Calculated properties

| crystal | space group | system | method | remark | result |
|---|---|---|---|---|---|
| non-crystalline InGaZnO$_{4}$ | - | Ga atom (bonded to 4 O; 3.98 Å from the defect) at an O vacancy (charge 0; the missing O was bonded to 3 In and 1 Ga; nearest metals Ga at 1.8 Å, In at 2.0 Å, In at 2.3 Å, In at 2.6 Å and Ga at 3.6 Å) | DFT-r2SCAN | not checked against measurements; a learned potential made the glass; it may ionize in a larger cell; with the core hole its sign may differ | Ga 1s binding energy shift without final-state effects, relative to the Ga average in the defect-free film 0.21 eV; initial-state contribution to the Ga 1s binding energy shift, referenced to the same atom with no defect present 0.05 eV |
| Mo(110) with 8.0 O per nm² on its terrace | - | etch step *MoO2 + *O → MoO3(g) (the Mo is an adatom, and takes O from the terrace), 1.12 nm² cell | r2SCAN+rVV10 | not checked against measurements | ΔE$_{rxn}$ (to separated products) 5.64 eV; reaction energy to the adsorbed products, before desorption 0.35 eV; desorption energy (E$_{des}$) of the gas-phase product 5.30 eV; ΔE$_{r}$ to the lowest-energy adsorbed product found -0.02 eV; desorption energy of the gaseous product relative to its most stable adsorbed state found 5.67 eV |
| gaseous CH3CH2CHCH2 | - | 10 Pa in 100 Pa of N2 | unimolecular rate theory on ωB97M-V//PBE0-D3(BJ) | this method missed its lab check on main-group rates; faster routes may be missing | log10 of the upper limit to the total single-step unimolecular decomposition rate in s⁻¹ at 100 °C -25.6; log10 of the upper limit to the total single-step unimolecular decomposition rate in s⁻¹ at 200 °C -16.2; log10 of the upper limit to the total single-step unimolecular decomposition rate in s⁻¹ at 300 °C -10.2; log10 of the upper limit to the total single-step unimolecular decomposition rate in s⁻¹ at 400 °C -5.9; temperature at which the upper bound on the total single-step unimolecular decomposition rate constant reaches 0.01 s⁻¹ 535 °C |
| hydroxylated anatase TiO2(001), with 4.7 terminal OH per nm² | - | etch step HBr(g) → Br (on 1 Ti) + H (on 1 O) (HBr splitting its H-Br bond, starting over Ti and O), 1.28 nm² cell | RPBE//r2SCAN+rVV10 | not checked against measurements; other bonds change too | E(lowest product found) − E(separated reactants) for the same dissociation (product bonding may differ from the equation) 0.24 eV |
| gas-phase reaction ZnMe(OtBu) → ZnMe(OH) + Me2C=CH2 | - | - | r2SCAN-D4//PBE0-D3(BJ) | not checked against measurements | one-step activation enthalpy at 298 K 230.5 kJ/mol |
| gaseous Ta(NtBu)(NH2)3 | - | name: triamido(tert-butylimido)tantalum | PBE0-D3(BJ)//ωB97X-D3(BJ) | not checked against measurements | vertical ionization energy 8.23 eV; IP_ad 7.48 eV |
| amorphous phase of In-Ga-Zn-O with 1:3:2 cation stoichiometry | - | O atom (bonded to 2 Ga and 1 Zn; 3.69 Å from the defect) at an O vacancy (charge 0; the missing O was bonded to 1 In, 1 Ga and 1 Zn; nearest metals Zn at 1.7 Å, In at 2.0 Å, Ga at 2.6 Å, Zn at 3.2 Å and Ga at 3.6 Å) | LAK on r2SCAN geometries | such values missed their lab check; a learned potential made the glass | electric quadrupole coupling constant C_Q of the O-17 nucleus 5.20 MHz |
| polar orthorhombic HfO$_{2}$ (space group 29) with cation-site Mg at 3.12% and compensating O vacancies on 1.56% of the O sublattice | - | (001) film at -2% biaxial strain, one quasi-random Hf31MgO63 cell, single domain, axis 1 the long one and 3 along the polarization as counted from fluorite | DFT-r2SCAN | not checked against measurements | elastic modulus C11 449 GPa; elastic modulus C22 415 GPa; elastic modulus C33 436 GPa; elastic modulus C23 153 GPa; elastic modulus C13 137 GPa; elastic modulus C12 193 GPa |
| Si0.5Ge0.5(100)-(2×1), with one H on each dimer atom | - | Br atom (bonded to Ge of the surface) of reacted Br2 (split into Br (on Ge) and Br (on Si)), coverage 0.82 per nm² | r2SCAN on r2SCAN+rVV10 geometries | one random arrangement of the alloy; other products may be lower | atoms-in-molecules (AIM) charge on Br in the ground state -0.48 e; Bader charge of Br with the core hole (hole charge included) 0.14 e; change in adsorbate Bader electron population from the ground state to the core-hole state (overestimates electron transfer) 0.35 |
| Si(100)-(2×1) with the dangling bond of each dimer atom saturated by H | - | band of the symmetric C-H stretch of CH3 bonded to C (3 modes per cell) at the reacting site after the step Si-H* + Hf(NEtMe)4 → Si-Hf(NEtMe)3* + HNEtMe, 1.2 nm² cell | DFT-PBEsol | the product may have lower forms | harmonic vibrational frequency (intensity-weighted average) 2948 cm-1 |
| lanthanum-doped wurtzite AlN (33.3% of cation sites) | - | (0001) film at -2% biaxial strain, one quasi-random Al32La16N48 cell, uniform polarization reversal through the layered hexagonal structure | HSE06 on r2SCAN+rVV10 geometries | - | calculated VBM–CBM gap (at the transition state) 2.2 eV |
| gas-phase reaction PbH2 → Pb + H2 | - | - | PBE0-D3(BJ) | not checked against measurements; spin-orbit coupling is treated only roughly | enthalpy of reaction at 298 K -38.5 kJ/mol; entropy of reaction, ΔS$_{rxn}$ (T = 298 K, P = 1 bar) 68 J/(mol K) |
| dissociation of GaClI$_{2}$ into GaI$_{2}$ and Cl in the gas phase | - | - | B2GP-PLYP-D3(BJ)//ωB97X-D3(BJ) | not checked against measurements | bond strength (BDE, 0 K) 3.94 eV |
| the reaction MoI4* + SiI3* → MoI3* + SiI4* on Si-terminated tetragonal MoSi2(112) | - | - | harmonic transition-state theory on optB88-vdW//rev-vdW-DF2 | the same calculation in rev-vdW-DF2 missed its lab check on barriers; an adsorbate has partly split; close to its periodic image, so may depend on the cell's size; only an estimate, as no saddle converged | log10 of the reverse reaction rate per site in s⁻¹ at unit coverages and 300 °C -3.7 |
| Au | #225 | freestanding (110) thin film (t = 1.75 nm), 12 atomic layers, 300 K, current along [1-10] | RPBE on rescaled r2SCAN geometries | not checked against measurements | ballistic-limit G/W 20.0 G₀/nm; area-specific ballistic conductance G$_{bal}$/A 0.868 ×10¹⁵ S/m²; ballistic conductance per area normalized to the bulk value 0.995; conductivity normalised by its bulk value at the same constant τ 0.931 |
| product complex for the gas-phase ligand-exchange reaction Ga(C$_{2}$H$_{5}$)$_{3}$ + AlH$_{3}$ → GaH(C$_{2}$H$_{5}$)$_{2}$ + AlH$_{2}$(C$_{2}$H$_{5}$) | - | singlet | ωB97M-V//ωB97X-D3(BJ) | not checked against measurements | enthalpy relative to the separated reactants at 298 K -129.7 kJ/mol |
| vacuum-separated ZrO$_{2}$ (001) slab containing 6 cation planes and constructed from the non-centrosymmetric orthorhombic structure (space group Pca2_1) | - | polar axis c, 1×2 cell, with 2 × (OH⁻ added on the positive face and H⁺ added on the negative face) per 53 Å² cell | r2SCAN on r2SCAN+rVV10 geometries | not checked against measurements | surface formation energy (mean of both faces, relative to the crystal and free H2O at 0 K) 1.1 J m-2; formation energy relative to monoclinic P21/c bulk and gas-phase H$_{2}$O at 0 K 366.4 meV per cation; relative energy of the parent bulk polymorph, referenced to bulk monoclinic P21/c 50.0 meV per cation |
| Cu$_{2}$O(100) model of the Cu native oxide, with 5.6 bridging OH sites per nm² | - | reaction [C2H5O]* + HfCl4 → Cl* + [C2H5O]HfCl3 at a full inhibitor layer of ethanol (bound by EtOH + OH* → C2H5O* + H2O; 5.6 per nm²), 1.43 nm² cell | optB88-vdW//r2SCAN+rVV10 | not checked against measurements; a higher saddle may lie on the way; an unconfirmed saddle | TS energy relative to separated reactants 0.47 eV; barrier height measured from the adsorbed state 0.94 eV |
| N on O's site in amorphous Ga-Zn oxide (Ga:Zn = 5:1) | - | at an O site originally bonded to Ga at 1.83 Å, Ga at 1.84 Å, Ga at 1.92 Å, Fermi level at the conduction band minimum, against ½N2 and ½O2 | HISS | a learned potential made the glass; not checked against measurements, and a related check on crystals missed; a single hole may be bound too weakly; one site in one model | formation energy of the defect in the 0 charge state 4.86 eV |
| gaseous MoH2F4 | - | name: tetrafluorodihydridomolybdenum | ωB97X-D3(BJ) | - | center–ligand internuclear distance R(Mo–H) 1.638 Å; center–ligand internuclear distance R(Mo–F) 1.843 Å; smallest F–Mo–F bond angle 84 degrees; largest ∠F–Mo–F 154 degrees; min ∠F-Mo-H 82 degrees; θ$_{max}$(F–Mo–H) 122 degrees |
| neutral C atom interacting with a neutral Zn atom in vacuum | - | lowest electronic state found, relative to the separate atoms | scalar-relativistic Hartree-Fock | not checked against measurements | interatomic potential energy U(r) at r = 0.9 Å 44.91 eV; interatomic potential energy U(r) at r = 1 Å 29.46 eV; interatomic potential energy U(r) at r = 1.1 Å 19.63 eV; interatomic potential energy U(r) at r = 1.2 Å 12.63 eV; interatomic potential energy U(r) at r = 1.3 Å 7.749 eV; interatomic potential energy U(r) at r = 1.4 Å 4.445 eV |
| gas-phase dissociation SiCl3(dmae)⁺ → SiCl2(dmae)⁺ + Cl | - | dmae: 2-dimethylaminoethoxo | ωB97M-V//ωB97X-D3(BJ) | not checked against measurements | dissociation energy D_0 1.54 eV |
| V_O near the a-HfO$_{2}$/a-InGaZn$_{4}$O$_{7}$ interface | - | 0.2 Å into the amorphous HfO2 from interface 1, total charge +1, reaction: H in the O vacancy → the vacancy + H on a nearby anion | r2SCAN + transition-state theory with a kT/h prefactor | one path at one site in one model; a lower spin state wasn't relaxed; not checked against measurements | order of magnitude, log10(k/s⁻¹), of the forward rate with zero-point vibrational energy correction at 125 °C -12.3; order of magnitude, log10(k/s⁻¹), of the forward rate with zero-point vibrational energy correction at 400 °C -1.7 |
| a-SiO$_{2}$ (4.1 OH/nm²) | - | reaction Ru(acac)2(CO)2 → Ru(acac)2(CO)* + CO (Ru(acac)2(CO)2 = bis(acetylacetonato)dicarbonylruthenium), 1.45 nm² cell | r2SCAN+rVV10 | not checked against measurements; one patch of a glass that a learned potential made; the slab has a lower form | reaction energy with the products still adsorbed, referenced to the separated reactants 0.22 eV; ΔE$_{rxn}$ (separated reactants → separated products) 0.46 eV; product desorption energy 0.24 eV |
| gas-phase reaction GeMe3(nPr) → GeHMe3 + propene | - | - | transition-state theory on PBE0-D3(BJ) | not checked against measurements | log10(k∞/s⁻¹) at 200 °C -27.3; log10(k∞/s⁻¹) at 300 °C -20.1; log10(k∞/s⁻¹) at 400 °C -15.1 |
| Ga in place of one Ir atom 2.2 Å below the stepped Ir(211) surface | - | - | rev-vdW-DF2 | this method missed its lab check on pure metals | formation energy of substitutional Ga at the Ir site relative to GaH$_{3}$(g) − 3/2 H$_{2}$(g) and Ir(s) -2.13 eV; ΔE$_{seg}$ (this site minus the equivalent site at 4.6 Å depth) -0.50 eV |
| gaseous CF4 | - | name: carbon tetrafluoride | binary-encounter-Bethe (BEB) theory on Hartree-Fock orbitals with an ωB97M-V threshold | not checked against measurements; its ionization threshold is unsure | energy of the electron-impact ionisation cross-section maximum 129 eV |
| symmetric Σ57 (558) tilt boundary about [1$\bar{1}$0] in bcc-Ta | - | - | DFT-r2SCAN | not checked against measurements; may depend on the cell's size | W$_{sep}$ (work of separation) 4.84 J m-2 |
| O_i in the W(110)-electrode/amorphous SiO$_{2}$/W(110)-electrode stack with 1.8 nm⁻² of excess O | - | 1.2 Å from the electrode's outer plane at interface 1, 8.8×10¹³ per cm² | DFT-r2SCAN | one site in one model; not checked against measurements | formation energy with E$_{F}$ at the electrode Fermi level, relative to O$_{2}$ molecules -4.24 eV |
| HNMe2 adsorbed on hydroxylated α-Al2O3(0001), with 15.3 bridging OH per nm² | - | coverage 0.73 per nm², intact | RPBE-D3//r2SCAN+rVV10 | not checked against measurements | E$_{ads}$ (negative for stable adsorption) -0.63 eV |
| zinc-blende AlAs | F-43m | H on As's site, neutral, H relaxed off the site, like an interstitial beside a vacancy, 1e20 defects/cm³ | PBEsol (partly with r2SCAN force constants) + T-matrix and Boltzmann transport | the same calculation in r2SCAN missed its lab check | lattice thermal conductivity (T = 300 K, boundary mean free path Λ$_{b}$ = 20 nm) 5.33 W m⁻¹ K⁻¹; lattice thermal conductivity (T = 300 K, boundary mean free path Λ$_{b}$ = 100 nm) 9.20 W m⁻¹ K⁻¹; lattice thermal conductivity (T = 300 K, boundary mean free path Λ$_{b}$ = 1000 nm) 14.3 W m⁻¹ K⁻¹ |
| hydroxylated m-HfO$_{2}$(001) slab with 7.6 bridge-bonded OH per nm² of surface | - | Cl atom (in Cl4Ta; bonded to Ta; one of 2 alike) of the adsorbed product of the step O-H* + TaCl5 → O-TaCl4* + HCl, coverage 0.95 per nm² | r2SCAN on r2SCAN+rVV10 geometries | the product may have lower forms | atoms-in-molecules (AIM) charge on Cl in the ground state -0.53 e; Bader charge of Cl with the core hole (hole charge included) 0.11 e; change in adsorbate Bader electron population from the ground state to the core-hole state (overestimates electron transfer) 0.24; spread of the Cl 2p3/2 initial-state shifts across like atoms (highest minus lowest) 0.13 eV |